Formula & Symmetry & Case & Method & Remark & Result \\
\hline
In3Al2P5 & R3m & -2% biaxial strain in the (11-20) plane & r²SCAN & - & hole mass (harmonic mean over directions) 0.293 m_e; energy relative to the unstrained cell 9.277 meV/atom; mean in-plane stress, positive in tension -3.168 GPa \\
C4Br2F6Te & C2/c & - & rev-vdW-DF2 & doubtful & hole mass (harmonic mean over directions) 2.611 m_e \\
monoclinic YbYO$_4$ & Cm & - & TM & doubtful & hole mass (harmonic mean over directions) 1.978 m_e \\
orthorhombic strontium stannate & Imma & +2% biaxial strain in the (100) plane, other dimensions held & LMBJ & doubtful & hole mass (harmonic mean over directions) 1.944 m_e \\
orthorhombic BaCu$_2$TiS$_4$ & I222 & at 3 GPa & SCAN & - & hole mass (harmonic mean over directions) 0.428 m_e \\
monoclinic Sr$_2$PbH$_8$ & C2/m & - & r²SCAN & doubtful & hole mass (harmonic mean over directions) 4.285 m_e \\
trigonal Li$_2$CdSTe & P3m1 & - & GGA-PBEsol & - & hole mass (harmonic mean over directions) 0.344 m_e \\
Cs2HfBr5I & I4mm & +2% biaxial strain in the (110) plane & LAK & - & hole mass (harmonic mean over directions) 1.102 m_e \\
orthorhombic hafnium orthosilicate & Cmmm & on the lattice of TiSiO4 & mBJ & - & hole mass (harmonic mean over directions) 1.880 m_e \\
triclinic C$_{17}$H$_{22}$B$_{10}$ & P-1 & at 1 GPa & AK13 & doubtful & hole mass (harmonic mean over directions) 6.295 m_e \\
Ag3NbSe2Te2 & Fmm2 & - & r2SCAN+rVV10+SOC & doubtful & hole mass (harmonic mean over directions) 0.512 m_e \\
cubic zinc thiogallate & Fd-3m & - & SCAN & - & hole mass (harmonic mean over directions) 0.698 m_e \\